Task: estimate the SCAN result for Fe₇Zn in Im3̄m, #229 (distant dopant pair).
Answer: N(E) within ~0.4 eV of E_F 0.675 states/eV per atom, spin polarisation in the vicinity of the Fermi level -44.07 %, net magnetic moment of the simulation cell (spin only) 35.77 μB and maximum atom-resolved spin moment 2.629 μB

Task: estimate the LDA result for Sn incorporated on the Ga sublattice (SnGa) (next to 3 As and 1 Sb) in Ga₂InAsSb₂ in P3m1, #156 (1 out of 8).
Answer: N(E) within ~0.4 eV of E_F 0.133 states/eV per atom

Q: What does PBEsol give for C incorporated on the N sublattice (CN) in Ti₂NBr in P6̄m2, #187 (-1% biaxial strain in the (0001) plane (indexed on the ordered cell), 1 in 9)?
A: The N(E) within ~0.4 eV of E_F is 0.584 states/eV per atom.

Q: What does PBEsol give for a Sn substitutional (SnMg) in Mg in Fm3̄m, #225 (1 out of 27) (remark: doubtful: the k-mesh, or the interpolation on it, may be too coarse)?
A: The N(E) within ~0.4 eV of E_F is 0.411 states/eV per atom.

Q: What does PBEsol give for AgNiAl₂ in P2/m, #10?
A: The N(E) within ~0.4 eV of E_F is 0.402 states/eV per atom.

Q: What does PBE give for C incorporated on the B sublattice (CB) in orthorhombic OsB₂ in Pmmn, #59 (C doping level: 12.5%)?
A: The N(E) within ~0.4 eV of E_F is 0.256 states/eV per atom.

Task: estimate the RPBE result for Ti₂ZrMo₂N₅ in C2/m, #12.
Answer: N(E) within ~0.4 eV of E_F 0.439 states/eV per atom

Task: estimate the revTPSS result for Ge incorporated on the Al sublattice (GeAl) in Al₂FeB₆ in R3̄m, #166 (Ge doping level: 25%).
Answer: N(E) within ~0.4 eV of E_F 0.224 states/eV per atom, spin polarisation in the vicinity of the Fermi level 21.64 %, net magnetic moment of the simulation cell (spin only) 3.033 μB and maximum atom-resolved spin moment 1.834 μB